Computed values

According to HSE06 hybrid DFT, a vacancy–vacancy defect pair (v_Be–v_Be) in wurtzite beryllium oxide (remark: v_Be–v_Be(-4) may not be converged; v_Be–v_Be can rearrange into a lower defect) has a net magnetic moment of the defect with charge -4 of 0 Bohr magnetons.

At the HSE06 hybrid DFT level, a H–Al defect pair (H_i–Al_Hf) in ferroelectric orthorhombic hafnia shows a metastable acceptor level (−1/0) above E_v of 5.70 eV, a metastable acceptor level (−1/0) below E_c of 0.38 eV, a metastable double acceptor level (−2/−1) above E_v of 3.27 eV and a metastable double acceptor level (−2/−1) below E_c of 2.82 eV.